DFT results

Task: estimate the HSE06-D3//r2SCAN+rVV10 result for phenol adsorbed on amorphous SiO2 with 4.1 OH per nm² (adsorbed as the whole molecule, 0.69 per square nanometre) (remark: the same calculation in r2SCAN+rVV10 missed its lab check; one small patch, and a learned potential made the glass; the surface is metastable, as it has a lower form).
Answer: E_ads (negative for stable adsorption) -1.21 eV

Q: What does HSE06-D3//r2SCAN+rVV10 give for BMe3 adsorbed on Si(100)-(2×1), with one H on each dimer atom (adsorbed as the whole molecule, 0.85 per square nanometre) (remark: not checked against measurements)?
A: The E_ads (negative for stable adsorption) is -0.36 eV.

Task: estimate the RPBE-D3//r2SCAN+rVV10 result for phenol adsorbed on hydroxylated α-Al2O3(0001), with 15.3 bridging OH per nm² (coverage 0.73 per nm², intact) (remark: not checked against measurements).
Answer: E_ads (negative for stable adsorption) -0.91 eV

Task: estimate the RPA@PBEsol//r2SCAN+rVV10 result for SiH4 adsorbed on amorphous HfO2 with 6.7 F per nm² (coverage 0.84 per nm², intact) (remark: not checked against measurements; one small patch, and a learned potential made the glass; the surface is metastable, as it has a lower form).
Answer: E_ads (negative for stable adsorption) -0.34 eV

Task: estimate the r2SCAN+rVV10 result for SiF4 adsorbed on bare Mo(110) (coverage 0.89 per nm², intact) (remark: this method missed its lab check; at best metastable, as a reacted form is lower in r2SCAN+rVV10).
Answer: E_ads (negative for stable adsorption) -0.59 eV

Q: What does optB88-vdW//rev-vdW-DF2 give for AlClF2 adsorbed on the Al/Ni termination of NiAl(110) (remark: the same calculation in rev-vdW-DF2 missed its lab check)?
A: The adsorption energy (negative values indicate binding) is -1.97 eV and the E_f (vs. Al(s), HCl(g), HF(g), H2(g)) is -5.78 eV.

Task: estimate the rev-vdW-DF2 result for SOCl2 adsorbed on the Ru(0001)(2×2)-O surface with O in hcp hollows at 1/4 ML (adsorbed as the whole molecule, 0.99 per square nanometre) (remark: not checked against measurements; at best metastable, as a reacted form is lower in r2SCAN+rVV10).
Answer: E_ads (negative for stable adsorption) -0.76 eV